First-principles data

NbI2Br3 in C2/m
functional: DFT-HSE06
calculated direct band gap: 1.93 eV

Cs2PoBr6 in Fm-3m
functional: DFT-HSE06
calculated direct band gap: 3.44 eV